## LaZn₃In (I4mm)
optB88-vdW results
elastic constant C33: 98.27 GPa
elastic constant C44: 41.06 GPa
Poisson's ratio (Hill average): 0.283
longitudinal speed of sound in a polycrystal: 4.093 km/s
transverse speed of sound in a polycrystal: 2.250 km/s
elastic Debye temperature: 269.3 K

## Ba₂AgGa (R3m)
DFT-PBEsol results
elastic constant C33: 11.41 GPa
elastic constant C44: 3.80 GPa
Poisson's ratio (Hill average): 0.296
longitudinal speed of sound in a polycrystal: 2.201 km/s
transverse speed of sound in a polycrystal: 1.185 km/s
elastic Debye temperature: 116.1 K

## MnCuAl (P4/nmm)
DFT-r2SCAN results
elastic constant C33: 219.5 GPa
elastic constant C44: 149.8 GPa
Poisson's ratio (Hill average): 0.271
longitudinal speed of sound in a polycrystal: 6.740 km/s
transverse speed of sound in a polycrystal: 3.780 km/s
elastic Debye temperature: 551.0 K

## AgHfSb (P4/nmm)
DFT-PBEsol results
elastic constant C33: 172.6 GPa
elastic constant C44: 11.46 GPa
Poisson's ratio (Hill average): 0.401
longitudinal speed of sound in a polycrystal: 3.122 km/s
transverse speed of sound in a polycrystal: 1.267 km/s
elastic Debye temperature: 153.0 K

## TiNiIn₅ (P4/mmm)
DFT-PBEsol results
elastic constant C33: 109.8 GPa
elastic constant C44: 14.19 GPa
Poisson's ratio (Hill average): 0.387
longitudinal speed of sound in a polycrystal: 3.721 km/s
transverse speed of sound in a polycrystal: 1.596 km/s
elastic Debye temperature: 198.1 K

## Rb₃LuBr₆ (R3̄)
DFT-PBEsol results
elastic constant C33: 13.96 GPa
elastic constant C44: 4.24 GPa
Poisson's ratio (Hill average): 0.350
longitudinal speed of sound in a polycrystal: 2.142 km/s
transverse speed of sound in a polycrystal: 1.030 km/s
elastic Debye temperature: 101.5 K

## PbB₂ZrO₆ (R3̄)
DFT-PBEsol results
elastic constant C33: 106.7 GPa
elastic constant C44: 35.35 GPa
Poisson's ratio (Hill average): 0.321
longitudinal speed of sound in a polycrystal: 5.535 km/s
transverse speed of sound in a polycrystal: 2.840 km/s
elastic Debye temperature: 410.4 K

## chalcopyrite CuGaSe₂, at a pressure of 1 GPa
DFT-r2SCAN results
elastic constant C33: 102.8 GPa
elastic constant C44: 44.55 GPa
Poisson's ratio (Hill average): 0.310
longitudinal speed of sound in a polycrystal: 4.588 km/s
transverse speed of sound in a polycrystal: 2.409 km/s
elastic Debye temperature: 288.3 K
experiment: CuGaSe2 (chalcopyrite, I-42d) at ambient pressure: Debye temperature = 280 K

## Y4MgZn (P4/mmm)
DFT-PBEsol results
elastic constant C33: 51.31 GPa
elastic constant C44: 35.53 GPa
Poisson's ratio (Hill average): 0.285
longitudinal speed of sound in a polycrystal: 4.064 km/s
transverse speed of sound in a polycrystal: 2.228 km/s
elastic Debye temperature: 247.7 K

## RuTi (R3̄m)
DFT-r2SCAN results
elastic constant C33: 354.7 GPa
elastic constant C44: 139.8 GPa
highest zone-centre vibration of the computed cell: 282.8 cm⁻¹
Poisson's ratio (Hill average): 0.284
longitudinal speed of sound in a polycrystal: 6.723 km/s
transverse speed of sound in a polycrystal: 3.694 km/s

## Pb₄SSe₃ (P4/mmm)
DFT-r2SCAN results
elastic constant C33: 126.7 GPa
elastic constant C44: 18.56 GPa
Poisson's ratio (Hill average): 0.262
longitudinal speed of sound in a polycrystal: 3.428 km/s
transverse speed of sound in a polycrystal: 1.947 km/s
elastic Debye temperature: 210.3 K

## Zr₂WN₃ (P3̄m1)
DFT-PBEsol results
elastic constant C33: 420.3 GPa
elastic constant C44: 215.8 GPa
Drude plasma energy (mean over directions): 7.161 eV
Drude plasma energy (in the basal plane): 7.300 eV
Drude plasma energy (along c): 6.873 eV
resistivity times mean free path, ρλ (mean over directions): 7.070 10⁻¹⁶ Ω m²

## HfTi₂SnC₄ (P3m1)
DFT-PBEsol results
elastic constant C33: 166.5 GPa
elastic constant C44: 58.42 GPa
Poisson's ratio (Hill average): 0.351
longitudinal speed of sound in a polycrystal: 5.830 km/s
transverse speed of sound in a polycrystal: 2.796 km/s
elastic Debye temperature: 388.0 K

## Nb2Ru3Co (R-3m)
DFT-r2SCAN results
elastic constant C33: 445.5 GPa
elastic constant C44: 100.8 GPa
Poisson's ratio (Hill average): 0.330
longitudinal speed of sound in a polycrystal: 6.273 km/s
transverse speed of sound in a polycrystal: 3.157 km/s
elastic Debye temperature: 430.7 K

## BaAlIn₃ (I4mm)
DFT-PBEsol results
elastic constant C33: 84.81 GPa
elastic constant C44: 29.20 GPa
Drude plasma energy (mean over directions): 3.820 eV
Drude plasma energy (in the basal plane): 4.306 eV
resistivity times mean free path, ρλ (mean over directions): 29.99 10⁻¹⁶ Ω m²
resistivity times mean free path, ρλ (in the basal plane): 24.53 10⁻¹⁶ Ω m²

## In₂GeO (I4̄2d)
DFT-HSE06 results
elastic constant C33: 105.6 GPa
elastic constant C44: 33.79 GPa
Poisson's ratio (Hill average): 0.370

## VTaNbC3 (P-3m1)
DFT-HSE06 results
elastic constant C33: 606.4 GPa
elastic constant C44: 264.2 GPa
Poisson's ratio (Hill average): 0.217
longitudinal speed of sound in a polycrystal: 8.165 km/s
transverse speed of sound in a polycrystal: 4.910 km/s
elastic Debye temperature: 743.6 K

## MgZnCdBeSe₄ (I4̄)
Hartree-Fock results
elastic constant C33: 77.14 GPa
elastic constant C44: 38.63 GPa
Poisson's ratio (Hill average): 0.281
longitudinal speed of sound in a polycrystal: 4.677 km/s
transverse speed of sound in a polycrystal: 2.582 km/s
elastic Debye temperature: 292.7 K

## YSc2S3 (P-3m1)
WC results
elastic constant C33: 154.4 GPa
elastic constant C44: 91.83 GPa
Poisson's ratio (Hill average): 0.279
longitudinal speed of sound in a polycrystal: 6.673 km/s
transverse speed of sound in a polycrystal: 3.694 km/s
elastic Debye temperature: 465.9 K

## Ti₃C₂N (P3̄m1)
DFT-PBEsol results
elastic constant C33: 549.5 GPa
elastic constant C44: 217.8 GPa
Drude plasma energy (mean over directions): 5.098 eV
Drude plasma energy (in the basal plane): 5.422 eV
Drude plasma energy (along c): 4.380 eV
resistivity times mean free path, ρλ (mean over directions): 12.37 10⁻¹⁶ Ω m²

## TiV₄Mo₃ (P4/mmm)
DFT-PBEsol results
elastic constant C33: 314.5 GPa
elastic constant C44: 5.01 GPa
Poisson's ratio (Hill average): 0.443

## HfSeH₂ (R3m)
vdW-DF3-opt1 results
elastic constant C33: 253.9 GPa
elastic constant C44: 55.59 GPa
Poisson's ratio (Hill average): 0.229
longitudinal speed of sound in a polycrystal: 4.871 km/s
transverse speed of sound in a polycrystal: 2.889 km/s
elastic Debye temperature: 418.3 K

## MgCd₅S₂Te₄ (P3m1)
DFT-PBEsol results
elastic constant C33: 73.78 GPa
elastic constant C44: 11.64 GPa
Poisson's ratio (Hill average): 0.360
longitudinal speed of sound in a polycrystal: 3.458 km/s
transverse speed of sound in a polycrystal: 1.615 km/s
elastic Debye temperature: 173.1 K

## RhIn₂ (I4/mcm)
DFT-r2SCAN results
remark: doubtful
elastic constant C33: 226.1 GPa
elastic constant C44: 42.42 GPa
highest zone-centre vibration of the computed cell: 232.2 cm⁻¹
Poisson's ratio (Hill average): 0.305
longitudinal speed of sound in a polycrystal: 4.446 km/s
transverse speed of sound in a polycrystal: 2.354 km/s

## Cs₂MoOCl₅ (I4mm)
DFT-PBEsol results
elastic constant C33: 18.74 GPa
elastic constant C44: 7.29 GPa
largest spin moment on one atom: 0.443 μB
Poisson's ratio (Hill average): 0.272
longitudinal speed of sound in a polycrystal: 2.321 km/s
transverse speed of sound in a polycrystal: 1.298 km/s

## Au2Pd2SnSb (I4mm)
DFT-PBEsol results
elastic constant C33: 223.2 GPa
elastic constant C44: 18.21 GPa
Poisson's ratio (Hill average): 0.402
longitudinal speed of sound in a polycrystal: 3.584 km/s
transverse speed of sound in a polycrystal: 1.449 km/s
elastic Debye temperature: 183.9 K

## IrNiSi (P4₂/mmc)
GAM results
elastic constant C33: 396.9 GPa
elastic constant C44: 73.44 GPa
Poisson's ratio (Hill average): 0.315
longitudinal speed of sound in a polycrystal: 5.399 km/s
transverse speed of sound in a polycrystal: 2.808 km/s
elastic Debye temperature: 391.6 K

## PdNiSn (P4₂/mmc)
DFT-PBEsol results
elastic constant C33: 222.9 GPa
elastic constant C44: 64.47 GPa
Poisson's ratio (Hill average): 0.360
longitudinal speed of sound in a polycrystal: 4.579 km/s
transverse speed of sound in a polycrystal: 2.141 km/s
elastic Debye temperature: 280.3 K

## K2TiWN4 (I-4)
DFT-PBEsol results
elastic constant C33: 76.37 GPa
elastic constant C44: 25.34 GPa
Poisson's ratio (Hill average): 0.296
longitudinal speed of sound in a polycrystal: 4.646 km/s
transverse speed of sound in a polycrystal: 2.503 km/s
elastic Debye temperature: 322.5 K

## HfRuNiSi₂ (I4̄m2)
GAM results
elastic constant C33: 384.8 GPa
elastic constant C44: 136.9 GPa
Poisson's ratio (Hill average): 0.282
longitudinal speed of sound in a polycrystal: 6.283 km/s
transverse speed of sound in a polycrystal: 3.464 km/s
elastic Debye temperature: 479.4 K

## CoNi₂Ga₃ (P4/mmm)
AM05 results
elastic constant C33: 204.3 GPa
elastic constant C44: 107.5 GPa
Poisson's ratio (Hill average): 0.362
longitudinal speed of sound in a polycrystal: 5.338 km/s
transverse speed of sound in a polycrystal: 2.484 km/s
elastic Debye temperature: 367.1 K

## BaLa₂SnO₆ (R3)
DFT-PBEsol results
elastic constant C33: 98.68 GPa
elastic constant C44: 34.02 GPa
Poisson's ratio (Hill average): 0.347
longitudinal speed of sound in a polycrystal: 4.825 km/s
transverse speed of sound in a polycrystal: 2.335 km/s
elastic Debye temperature: 306.2 K